Simulation summary

| compound | symmetry | case | method | remark | result | measured |
|---|---|---|---|---|---|---|
| Ga2O3 | Pnma | - | DFT (PBEsol) | without LO-TO splitting | highest zone-center phonon frequency 771 cm-1 | Ga2O3 (β, C2/m): highest zone-centre phonon 766.7 cm⁻¹ (298 K, Ag(10), highest Raman-active mode) |
| chalcopyrite ZnSiP2 | I-42d | uniaxial [100] strain of +0.8% | r2SCAN meta-GGA | - | energy relative to the unstrained cell 0.395 meV/atom; uniaxial stress, positive in tension 0.883 GPa | - |
| Li2Sr2BrCl5 | P1 | - | MACE-MPA-0 (machine-learned potential) | - | shear modulus (Hill average) 7.23 GPa; Young's modulus (Hill average) 16.25 GPa; Poisson's ratio (Hill average) 0.124; longitudinal speed of sound in a polycrystal 2.490 km/s; transverse speed of sound in a polycrystal 1.631 km/s; elastic Debye temperature 176.8 K | - |
| PtIr3Ge2Si2 | Amm2 | - | TASK | - | density of states within about 0.2 eV of the Fermi level 0.473 states/eV per atom | - |
| Hf3Al2B4 | R32 | - | HSE06 hybrid DFT | - | formation energy -0.6 eV/atom | - |
| BaPtSn2Si | I4mm | - | r2SCAN+SOC | - | formation energy -0.7 eV/atom | - |
| YHfIr2Al | I-4m2 | with the lattice vectors of YTiIr2Al | HSEsol | - | theoretical band gap 0.0 eV | - |
| TiSi2O6 | C2 | - | r2SCAN meta-GGA | - | density 2.575 g/cm³; mean distance to the nearest neighbour 1.640 Å; lattice constant a 9.314 Å; lattice constant b 4.914 Å; lattice constant c 5.638 Å; β of the conventional cell 91.01 ° | - |